First-principles data

Ru (P63/mmc), Si-F pair (Si on Ru's site and F off-centre on a vacant Ru site), 96-site supercell / PBEsol on rescaled r²SCAN geometries (remark: not checked against measurements; may include binding to the vacancy beside F; the interaction reaches far, so further shells and periodic images may matter; only an order of magnitude, with no vibrational entropy) / log10 of the equilibrium pairing constant (the pairs' concentration over the product of the lone atoms', all per host atom, in dilute solution at 100 °C): 6.6 / log10 of the equilibrium pairing constant (the pairs' concentration over the product of the lone atoms', all per host atom, in dilute solution at 400 °C): 4.0
amorphous In-Ga-Zn oxide (In:Ga:Zn = 1:3:2), O atom (bonded to 1 In, 2 Ga and 1 Zn; to 1 In and 2 Ga without the defect; 3.09 Å from the defect) at an O vacancy with one H 2.2 Å away (charge -1; as H on metal; the missing O was bonded to 3 Ga; the metals nearest to the vacant site are Ga at 1.6 Å, Ga at 1.6 Å, Ga at 2.5 Å, Ga at 3.2 Å and Ga at 3.3 Å) / r2SCAN (remark: not checked against measurements; a learned potential made the glass; metals trap two of the electrons, and in HSE06 such forms are almost never as stable as charge +1; without the cell's charged background, about 0.2 eV higher per unit of positive charge; with the core hole its sign may differ) / initial-state O 1s binding-energy shift (relative to its element's mean in the defect-free film): 0.34 eV / initial-state O 1s binding-energy shift (relative to the same atom without the defect): -0.11 eV
the reaction SiH3N(CH3)2* → SiH2N(CH3)2* + H* on Co/Si-terminated CoSi(100) precovered with 8.5 Cl per nm², 1.17 nm² cell / harmonic transition-state theory on RPBE//rev-vdW-DF2 (remark: the surface itself rearranges; the layer rearranges into a higher form than its reference, and a lower one may exist; may be too fast, as any rise to the separated fragments isn't counted; the reactant is unbound in this method, so this means little) / log10 of the forward rate constant in s⁻¹ (200 °C): -5.8 / log10 of the forward rate constant in s⁻¹ (300 °C): -2.8 / log10 of the forward rate constant in s⁻¹ (400 °C): -0.7
AlN, Zr on the Al site neighboring Mg on the Al site, charge -1, spin 1/2, about Cs symmetry, nucleus: Mg with 4 N at 2.00 to 2.07 Å, part of the defect, 2.94 Å from the atom with the most spin / r²SCAN on HSE06 geometries (remark: the isotropic part lacks core polarization) / isotropic ²⁵Mg hyperfine coupling a: 0.29 MHz / axial ²⁵Mg hyperfine coupling b (A∥ = a + 2b): 0.16 MHz
amorphous In-Ga-Zn oxide (In:Ga:Zn = 1:1:2), Ga atom (bonded to 4 O; 3.70 Å from the defect) at an O vacancy (charge 0; the missing O was bonded to 2 In and 1 Ga; nearest metals Ga at 1.5 Å, In at 1.7 Å, In at 2.2 Å, Ga at 3.3 Å and Ga at 3.5 Å) / r2SCAN (remark: such values missed their lab check; a learned potential made the glass) / quadrupole coupling C_Q of ⁷¹Ga: -13.8 MHz / field-gradient asymmetry η: 0.85
hydrolysis of the Si–N bond in the silicon nitride cluster model SiF3-NHSi(OH)3 by water in aqueous solution, 3 further explicit waters, in pure water, associative path / ωB97M-V/SMD//B3LYP-D4 (remark: this method missed its lab check; the change with temperature is unreliable; ωB97M-V's Si-N barriers are far below those from measured etch rates) / Gibbs energy barrier at 80 °C (largest rise from the reactants or any minimum reached first): 27.4 kJ/mol / log10 of the Eyring rate per bond in s⁻¹ (80 °C, in pure water): 8.8 / Gibbs energy barrier at 160 °C (largest rise from the reactants or any minimum reached first): 43.0 kJ/mol / log10 of the Eyring rate per bond in s⁻¹ (160 °C, in pure water): 7.8
bare Pd(111) surface, ordered monolayer of the thiol C10H5F17S (R-SH → RS* + ½ H2, R = 1H,1H,2H,2H-perfluorodecyl), 3.81 molecules per nm², 1 per cell / r²SCAN+rVV10 on rev-vdW-DF2 geometries (remark: not checked against measurements; r2SCAN+rVV10's magnetism here may be an artefact) / reaction energy per molecule (from the uncoated surface and the gas, negative if favourable): -2.53 eV / work function of the uncoated surface: 5.35 eV
Ar diffusion along the Rh(111)/Ti-terminated TiN(111) coincidence interface, matched at 16:13 surface cells, rotated by 13.9°, TiN strained by -0.4% and -0.4% / PBEsol (remark: the same calculation in r2SCAN missed its lab check; an idealized interface) / activation energy including any defect formation (along [-101]): 2.89 eV / activation energy including any defect formation (along [1-21]): 2.89 eV / activation energy in the easiest direction minus the bulk's: -0.22 eV / activation energy in the easiest direction minus the bulk's, plus the segregation energy: -0.97 eV
clean GaN(10-10) surface, ordered monolayer of the phosphonic acid C4H11O3P (R-PO(OH)2 → RPO3H* + H*, R = butyl, H* on a surface anion), 4.06 molecules per nm², 2 per cell / rev-vdW-DF2 (remark: this kind of calculation missed its lab check; such changes were mostly too negative; protons moved, so the layer isn't quite the equation's product) / change in work function on coating (the step in the vacuum level, with no band bending): 0.41 eV
association complex formed by TiHBr3 and BH3 in the gas phase before they exchange ligands to yield TiH2Br2 and BH2Br, singlet / PW6B95-D3(BJ)//ωB97X-D3(BJ) (remark: not checked against measurements) / enthalpy at 298 K relative to the separated reactants: -201.6 kJ/mol
solid Fe2(iPr-amd)4, molecular crystal, space group C2/c, 2 formula units per primitive cell / rev-vdW-DF2 / mean Fe-N bond length: 2.077 Å / shortest intermolecular H-H contact: 2.10 Å / shortest intermolecular C-H contact: 2.91 Å / shortest intermolecular C-C contact: 3.62 Å
hydroxylated α-cristobalite SiO2(101) (single silanols, 4.9 OH/nm²), band of the Si-O stretch of O bonded to Hf and Si (mixed with the bend of OH bonded to Hf and Si; one mode per cell) at the reacting site after the step O-HfCl2(OH)* + H2O → O-HfCl(OH)2* + HCl (earlier: HfCl4 binds at O-H and loses Cl as HCl, then H2O replaces the grafted group's Cl with OH, releasing HCl), 1.6 nm² cell / PBEsol (remark: not checked against measurements; the product may have lower forms; rough, from few k-points) / infrared intensity (per cell, summed over both in-plane directions): 400 km/mol